model SiOCH: methylated a-SiO2, 2.8 Si-CH3 nm⁻², 1.4 OH nm⁻², reaction O-H* + Ru(PhEt)(Et-chd) → O-Ru(PhEt)(Et-chd·H)* (Ru(PhEt)(Et-chd) = (1-ethyl-1,4-cyclohexadiene)(ethylbenzene)ruthenium) at a full inhibitor layer of (dimethylamino)trimethylsilane (bound by SiMe3(NMe2) + H* → SiC3H9* + C2H7N; 0.7 per nm²), lateral cell area: 1.45 nm² by HSE06-D3(BJ)//r²SCAN+rVV10 (remark: not checked against measurements; a spectator ligand has slipped on or left its metal; crowded by its periodic images; one patch of a glass that a learned potential made; the slab may have a lower form) -> activation barrier from the adsorbed state 2.29 eV
Si(001)-(2×1) with all other surface sites capped by H, reaction SiH3* + H* → SiH2* + H2(g) (elimination from an adsorbed fragment; the group's H leaves with the other site's H, and its Si atom bonds to that site) at neighbouring atoms of two dimers in one row (Si-SiH3 and Si-H), 2.36 nm² slab cell by HSE06-D3(BJ)//r²SCAN+rVV10 (remark: not checked against measurements) -> activation energy 3.14 eV, reverse barrier from the adsorbed products 1.92 eV